Computed values

Crystal; Symmetry; System; Functional; Remark; Result
aqueous species TeF2(OH)3⁻; -; distorted square pyramidal, singlet; B3LYP-D4/C-PCM with no outer waters; -; "shortest bond length from Te to F 2.141 Å; longest bond length from Te to F 2.146 Å; shortest bond length from Te to hydroxide 1.985 Å; longest bond length from Te to hydroxide 2.057 Å"
Zn impurity at a coherent Ir(111)–Ru(0001) interface; -; one solute atom per 0.77 nm², matched at 1:1 surface cells, rotated by 0°, Ru strained by 0.5% and 0.5%; RPBE; "not checked against measurements; an idealized interface, with no sites tried inside the Ru"; segregation energy from a substitutional site in bulk Ir (negative if bound) (most stable site) -0.01 eV
bare, unpassivated (-111) surface of the monoclinic polymorph of HfO2; -; "C atom (in C6H18N3Sn; bonded to 3 H and N; C-N 1.45 Å) of the adsorbed product of the step Sn(NMe2)4 → Sn(NMe2)3* + NMe2*, coverage 0.76 per nm²"; PBEsol ΔSCF on r²SCAN+rVV10 geometries; "not checked against measurements; the product may have lower forms"; core-level C 1s binding-energy shift (relative to C bonded to 3 H and N in gaseous Sn(NMe2)4) -0.29 eV
BP (F-43m) at 6.25% Be occupancy of the B site (2.7×10²¹ Be atoms per cm³); -; periodic array of neutral dopants, at the undoped r2SCAN lattice, no spin-orbit coupling; r2SCAN; not checked against measurements; "shift of the valence band edge on doping (aligned at the host's cores) 0.267 eV; spectral weight kept by the valence band edge 93 %; share of the valence band edge on Be 4.6 %; shift of the conduction band edge on doping (aligned at the host's cores) 0.177 eV; spectral weight kept by the conduction band edge 97 %; share of the conduction band edge on Be 1.7 %"
β-Si3N4(0001) with respective NH2 and NH surface densities of 6.0 and 6.0 nm⁻²; -; reaction N-H* + InCp → N-In* + CpH (first ligand exchange), 1.50 nm² cell; transition-state theory on rev-vdW-DF2//r²SCAN+rVV10; "r2SCAN+rVV10 missed its lab check on barriers; the products lie above the transition state"; "log10 of the rate of crossing the barrier in s⁻¹ (from the gas at 1 Torr, per free site, 100 °C) -8.2; log10 of the rate of crossing the barrier in s⁻¹ (from the gas at 1 Torr, per free site, 200 °C) -6.2; log10 of the rate of crossing the barrier in s⁻¹ (from the gas at 1 Torr, per free site, 300 °C) -4.9; log10 of the rate of crossing the barrier in s⁻¹ (from the gas at 1 Torr, per free site, 400 °C) -4.0; log10 of the rate constant of crossing the barrier in s⁻¹ (from the adsorbed state, 100 °C) -1.6; log10 of the rate constant of crossing the barrier in s⁻¹ (from the adsorbed state, 200 °C) 1.2"
aqueous cleavage of the Si-Si bond of SiH2-Si on an edge of a ten-atom silicon cage capped with H, as on a (100) face (a cluster model of silicon), by OH⁻ with N(CH3)4⁺; -; 3 further explicit waters, etchant at 1 mol/L, its parts already together, associative path; ωB97M-V/SMD//B3LYP-D4; this method missed its lab check; "Gibbs energy of the reactant complex relative to the separated reactants (25 °C) 23.9 kJ/mol; Gibbs energy of the first transition state relative to the separated reactants (Si-O forms, 25 °C) 37.6 kJ/mol; Gibbs energy of the first intermediate relative to the separated reactants (adduct, 25 °C) 7.3 kJ/mol; Gibbs energy of the second intermediate relative to the separated reactants (with the bond broken and a new group on the center, 25 °C) 1.5 kJ/mol; Gibbs energy of the third transition state relative to the separated reactants (H transfer, 25 °C) 20.8 kJ/mol; Gibbs energy of the product complex relative to the separated reactants (25 °C) -57.0 kJ/mol"
calcium fluoride (CaF2); Fm-3m, No. 225; vacancy–O defect pair (VF–OF), in its lowest form at each charge; r2SCAN; not checked against measurements; "lowest principal value of the elastic dipole (positive if it expands the crystal) (charge 0) -0.2 eV; middle principal value of the elastic dipole (positive if it expands the crystal) (charge 0) 1.0 eV; highest principal value of the elastic dipole (positive if it expands the crystal) (charge 0) 1.2 eV"
gallium-doped Hf0.5Zr0.5O2 in the polar Pca2_1 phase, Ga on 12.5% of cation sites with compensating V_O on 3.12% of O sites; -; (001) film at -2% biaxial strain, one quasi-random Hf14Zr14Ga4O62 cell, lowest unconstrained path found for polarization reversal in 32 formula units; HSE06 on r²SCAN+rVV10 geometries; -; calculated band gap (at the transition state) 4.97 eV
bare Ge(100), with buckled dimers (p(2×2)); -; reaction WF6 → WF5* + F* (dissociative adsorption), 1.28 nm² cell; r²SCAN+rVV10; "this method missed its lab check on barriers; a lower path may exist; the saddle covers only part of the step"; "activation barrier (from the adsorbed state) 0.32 eV; transition-state energy (relative to the separated reactants) -0.37 eV; reverse barrier (from the adsorbed state) 0.26 eV; overall barrier (largest rise from any state to a later one) 0.32 eV"
B/P co-doped amorphous silica (3 B and 2 P per 14 Si, Si28B6P4O75 supercell); -; reaction Si-O + H2S → Si-SH + H-O of one molecule with one Si-O bond, at one 1.62 Å bond picked as typical, with the attacked Si bonded to 4 O, and the leaving O to 2 Si at an angle of 136° to the bond; r²SCAN on r²SCAN+rVV10 geometries; "barely checked against measurements; the glass is a bond-switching model; probably about 0.2 eV too low, to judge by coupled cluster on molecules"; "transition-state energy (relative to the free gas and the empty glass) 2.62 eV; activation barrier (from the molecule's lowest state beside the bond) 1.77 eV"
short-circuited capacitor of wurtzite Al0.67Sc0.33N (0001) between a Pt(111) bottom electrode and a W(110) top electrode; -; 8 cation planes thick, ordered alloy with zigzag chains of the rarer cation, fcc Pt and bcc W strained to fit the film, abrupt single-domain model, polarized toward the top interface; r²SCAN+rVV10; "the same calculation in HSE06 missed its lab check; an electrode reconstructed"; "electron barrier (interface that the polarization points away from) 1.81 eV; electron barrier (interface that the polarization points toward) 1.44 eV; hole barrier (interface that the polarization points away from) 1.42 eV; hole barrier (interface that the polarization points toward) 1.78 eV"
In3AlAs4; P-43m; Au on Al's site, an ordered alloy, in the growth that favours it most, with chemical potentials relative to the elements of 0 eV for Au and -1.19 eV for Al; r²SCAN+rVV10 with HSE06 band edges; not checked against measurements; "formation energy with Fermi level at valence band top (charge -1) 2.12 eV; formation energy with Fermi level at valence band top (charge -2) 2.97 eV"
NiSi (MnP-type), (011) twin boundary, Co on Si site; -; one solute atom per 0.66 nm²; PBEsol; not checked against measurements; segregation energy from a substitutional site in bulk NiSi (negative if bound) (most stable site) 0.14 eV
Si0.5Ge0.5(100) with each dimer bearing OH at its Si end and H at its Ge end, on alternating sides from dimer to dimer along the row; -; "band of the Si-O stretch of OH bonded to Si (mixed with the bend of OH bonded to Si; motion of the slab's own bonds; one mode per cell) at the reacting site after the step O-H* + Hf(NMe2)4 → O-Hf(NMe2)3* + HNMe2, 1.2 nm² cell"; r²SCAN+rVV10; "one random arrangement of the alloy; the product may have lower forms"; "mean length of the stretching bonds 1.662 Å; Cartesian force constant between the bond's two atoms (along the bond) 23.9 eV/Å²; share of the named motion in the band 62 %"
Si3H8* dissociation into SiH3SiHSiH3* and H* on the Si-terminated (112) surface of tetragonal WSi2 with 12.9 preadsorbed O atoms per nm²; -; 1.24 nm² cell; RPBE//rev-vdW-DF2; "not checked against measurements; the surface itself rearranges; it may split as it lands; may include a further rebuilding of the surface"; reaction energy (each species adsorbed separately) -0.25 eV
gas-phase dissociative ionization e⁻ + Hf(NMe2)3 → Hf(NMe2)2 + NMe2⁺ (rearranged) + 2 e⁻; -; -; PBE0-D3(BJ)//ωB97X-D3(BJ); not checked against measurements; thermochemical threshold energy at 0 K 9.64 eV
Cu(P(CH3)3)Cp adsorbed on Al/Cu-terminated η2-CuAl(001) (axes b < c < a); -; -; rev-vdW-DF2; this method missed its lab check on binding energies; "harmonic free energy of adsorption at 10 Pa (200 °C) -0.49 eV; harmonic free energy of adsorption at 10 Pa (300 °C) -0.21 eV; harmonic free energy of adsorption at 10 Pa (400 °C) 0.08 eV"
zinc-blende GaAs; F-43m; Cu on Ga's site next to interstitial H, net spin 1 μB at charge 0 and 0 μB at charge -1; HISS; this method missed its lab check; "transition level above valence band (0/-1) 0.23 eV; transition level below conduction band (0/-1) 1.49 eV"
amorphous-phase Ga2O3; -; "Ga atom (bonded to 4 O; 3.27 Å from the defect) at an O vacancy holding one H (charge +1; as H on metal; the missing O was bonded to 3 Ga; nearest metals Ga at 1.8 Å, Ga at 2.1 Å, Ga at 2.4 Å, Ga at 3.2 Å and Ga at 3.5 Å)"; r2SCAN; "not checked against measurements; a learned potential made the glass; without the cell's charged background, about 0.2 eV higher per unit of positive charge; with the core hole its sign may differ"; "initial-state Ga 1s binding-energy shift (relative to its element's mean in the defect-free film) 0.22 eV; initial-state Ga 1s binding-energy shift (relative to the same atom without the defect) -0.01 eV"
anatase (titanium dioxide); -; substitutional Cr on the Ti site (CrTi), charge +2, spin 1, about Cs symmetry, nucleus: Cr with 6 O at 1.62 to 2.06 Å, part of the defect and with the most spin; r²SCAN on HSE06 geometries; "not checked against measurements; a lower, rearranged state exists; the ground state is unsure"; quadrupole coupling eQVzz/h of ⁵³Cr -14.4 MHz
initially clean Ru(10-10) after adsorption of 26.2 F atoms per nm²; -; 0.92 nm² cell; r²SCAN+rVV10; "a rebuilt layer, which a real surface needn't reach; from a provisional projection; its electronic state is in doubt; r2SCAN+rVV10's magnetism here may be an artefact"; "mean ICOHP of the intact back bonds to Ru before the modification (surface Ru bonded to 1 F of the added atoms) -1.46 eV; mean ICOHP of the intact back bonds to Ru after the modification (surface Ru bonded to 1 F of the added atoms) -1.53 eV"
HZO (HfZrO4); Pc, No. 7; substitutional N on the O site (NO), on the O site with 2 Hf + 1 Zr neighbours at a mean 2.11 Å, net spin 1 μB at charge +2 and 0 μB at charge +1, in a metastable form at charge +2; HISS; "the host also self-traps holes; such values missed their lab check"; "vertical emission energy if radiative (hole capture at charge +1) 0.72 eV; vertical photoionization energy (hole release from charge +2) 3.69 eV"
H interstitial defect near the Si3N4–GaN(1-100) interface; -; 0.8 Å into the amorphous Si3N4 from interface 2, bonded to 1 N at charge +1, bonded to 1 Ga + 1 Si at charge -1; HSE06; one site in one model; "net spin moment (charge state -1) 0.00 μB; length of the H atom's shortest bond, to Ga (charge state -1) 1.611 Å; intrinsic atomic orbital (IAO) charge of the H atom (charge state -1) -0.21 e"
4H-SiC (P63mc) doped with 7.6×10²⁰ cm⁻³ O (1.56% of the Si sublattice); -; periodic array of neutral dopants, site beside 4 C (hexagonal), at the undoped r2SCAN lattice, site symmetry m, no spin-orbit coupling; HSE06 on r²SCAN geometries; "not checked against measurements; another form is close in energy, and other methods may prefer it"; "shift of the valence band edge on doping (aligned at the host's cores) 0.026 eV; spectral weight kept by the valence band edge 89 %; share of the valence band edge on O 3.9 %; spin splitting of the valence band edge (minority minus majority) 0.032 eV; shift of the conduction band edge on doping (aligned at the host's cores) 0.041 eV; spectral weight kept by the conduction band edge 78 %"
ruthenium dioxide (RuO2); P4_2/mnm, No. 136; migration of the S interstitial, in the slowest direction, nearly isotropic; r²SCAN + harmonic transition-state theory; "not checked against measurements; run without spin, though r2SCAN would give the crystal moments; a lower path may have been missed; most of the impurity would be trapped at vacancies, so a measured diffusivity would be lower"; "log10 of the diffusivity in m²/s (100 °C) -29.2; log10 of the diffusivity in m²/s (400 °C) -19.0; log10 of the diffusivity in m²/s (800 °C) -14.2; activation energy of diffusion (Arrhenius slope at 400 °C) 1.71 eV; log10 of the diffusion prefactor D0 in m²/s (400 °C) -6.2"
Ga interface diffusion at the Rh(111) ∥ α-Al2O3(0001) CSL interface (Al-terminated); -; matched at 3:1 surface cells, rotated by 30°, Al2O3 strained by -2.2% and -2.2%; RPBE; "the same calculation in r2SCAN missed its lab check; an idealized interface; the cell's two interfaces act on each other across the thin layer"; "migration barrier of the pair of substitutional Ga and a vacancy on Rh sites (along [-101]) 1.37 eV; migration barrier of the pair of substitutional Ga and a vacancy on Rh sites (along [1-21]) 1.37 eV"
SiC; P63mc; Cl on C's site at the C core of the basal 90° Shockley partial, 4H polytype, Burgers vector 1/3⟨1-100⟩, line along ⟨11-20⟩, glide plane (0001), core structure: glide set, with the double-period reconstruction, one defect per 12.3 Å of line; dielectric-dependent r²SCAN hybrid on r²SCAN geometries; the same calculation in r2SCAN missed its lab check in Si; binding energy to the dislocation (positive if they attract, Fermi level at mid-gap, charge +1 at the core and +3 in the bulk) 2.96 eV
wurtzite AlN with B on 8.33% of the cation sites and Gd on 8.33% of the cation sites; -; stress-free, one quasi-random Al40B4Gd4N48 cell, uniform polarization reversal through the layered hexagonal structure; HSE06 on r²SCAN+rVV10 geometries; not checked against measurements; switching barrier 286.7 meV per formula unit
a-Al2O3 with an areal fluorine density of 7.2×10¹⁴ cm⁻²; -; ligand transfer F* + B(CH3)3 → CH3* + BF(CH3)2, which hands CH3 to a top Al atom (originally bonded to 2 O and 2 F), 1.11 nm² cell; HSE06-D3(BJ)//r²SCAN+rVV10; "r2SCAN+rVV10 missed its lab check on barriers; one patch of a glass that a learned potential made; the surface is metastable, as it has a lower form"; "activation barrier (from the adsorbed state) 0.66 eV; transition-state energy (relative to the separated reactants) 0.17 eV; reverse barrier (from the adsorbed products) 0.18 eV"
ZnInGaO4; R3m; Si on O's site, ordered model, (1 Zn + 3 In)-coordinated O site, charge +4, Si relaxed off the site, like an interstitial beside a vacancy; r2SCAN; -; displacement of Si from the lattice site 3.08 Å
initially bare rutile GeO2(110), after replacing 1.9 O per nm² by S; -; 1.07 nm² cell; r²SCAN+rVV10; "from a provisional projection; sensitive to the slab's thickness"; "mean ICOHP of the intact back bonds to O before the modification (surface Ge bonded to 1 S of the added atoms) -5.20 eV; mean ICOHP of the intact back bonds to O after the modification (surface Ge bonded to 1 S of the added atoms) -5.10 eV"
α-cristobalite SiO2(101) surface with 4.9 single silanol groups per nm²; -; "band of the Si-O stretch of OH bonded to Si (mixed with the bend of OH bonded to Si; motion of the slab's own bonds; the lower in wavenumber of 2 such; 2 modes per cell) at the reacting site after the step O-H* + MoOCl4 → O-MoOCl3* + HCl, 1.6 nm² cell"; rev-vdW-DF2; the product may have lower forms; mean length of the stretching bonds 1.645 Å